DFT results

| Formula | Space group | Case | Method | Remark | Result |
|---|---|---|---|---|---|
| Ga₅IrZr | P4/mmm | ε_biax = +2% in the (001) plane, all other strains zero | PBEsol | - | density of states within about 0.2 eV of the Fermi energy 0.408 states/eV per atom; mean in-plane stress (negative in compression) 4.781 GPa |
| MnBiCu₂Se₄ | I4̄2m | - | AM05 | - | density of states within about 0.2 eV of the Fermi energy 0.364 states/eV per atom; spin polarization P close to the Fermi level 91.72 %; maximum local spin moment 3.742 μ_B |
| Ga₂Ag₂ScSr | P3̄m1 | - | optB88-vdW | - | density of states within about 0.2 eV of the Fermi energy 0.537 states/eV per atom |
| Ni₃Pt₄Pd | I4/mmm | +0.5% (110) biaxial strain | HSE06 | - | density of states within about 0.2 eV of the Fermi energy 0.419 states/eV per atom; spin polarization P close to the Fermi level -36.80 %; maximum local spin moment 1.397 μ_B |
| ZrHf₂O | Cc | ε_biax = +1% in the (001) plane, all other strains zero | r²SCAN+D3(BJ) | - | density of states within about 0.2 eV of the Fermi energy 0.307 states/eV per atom; strain energy 3.906 meV per atom; mean in-plane stress (negative in compression) 3.519 GPa |
| Mo₄WNb₂ | Fmm2 | at p = 6 GPa | PBEsol | - | density of states within about 0.2 eV of the Fermi energy 0.536 states/eV per atom |
| TaS2 | - | sheet, -1.2% uniaxial strain in its plane, at right angles to a shortest lattice vector | r2SCAN | - | density of states within about 0.2 eV of the Fermi energy 0.755 states/eV per atom; strain energy 1.654 meV per atom; uniaxial stress (tension positive) -1.351 N/m |
| Ru₃IrZr₂ | R3̄m | - | r2SCAN | doubtful: the average over energy may be far from the value at the Fermi level itself, and can even change the other way | density of states within about 0.2 eV of the Fermi energy 1.066 states/eV per atom |
| Li₇Pt | Fm3̄m | +3% (001) biaxial strain | LDA | doubtful: the k-mesh, or the interpolation on it, may be too coarse | density of states within about 0.2 eV of the Fermi energy 0.356 states/eV per atom |
| Ni₃RuGe₂Si₂ | Amm2 | uniaxial strain ∥ [010]: +2%, transverse dimensions constant | PBEsol | - | density of states within about 0.2 eV of the Fermi energy 0.201 states/eV per atom; strain energy 3.219 meV per atom; uniaxial stress (+ tensile, − compressive) 4.361 GPa |
| Nb6AlSnC2 | Fm-3m | - | HSE06 | - | density of states within about 0.2 eV of the Fermi energy 1.209 states/eV per atom |
| SnTaTiS₆ | Cm | in the unit cell of HfTaSnS₆ | rVV10 | - | density of states within about 0.2 eV of the Fermi energy 0.323 states/eV per atom |
| Nb4SiC5 | R3m | - | rev-vdW-DF2 | - | density of states within about 0.2 eV of the Fermi energy 0.653 states/eV per atom |
| Al₄Ag | R3̄m | -1.2% uniaxial strain parallel to [11̄00] | PBEsol | - | density of states within about 0.2 eV of the Fermi energy 0.333 states/eV per atom; strain energy 0.446 meV per atom; uniaxial stress (+ tensile, − compressive) -0.862 GPa |
| TcCaF₆ | R3̄ | -1% (0001) biaxial strain | r2SCAN | doubtful: the average over energy may be far from the value at the Fermi level itself, and can even change the other way | density of states within about 0.2 eV of the Fermi energy 1.918 states/eV per atom |
| Sn₂Rh₃Ba | P6/mmm | ε_biax = -3% in the (112̄0) plane, all other strains zero | HSE06 | - | density of states within about 0.2 eV of the Fermi energy 0.225 states/eV per atom; strain energy 39.70 meV per atom; mean in-plane stress (negative in compression) -11.03 GPa |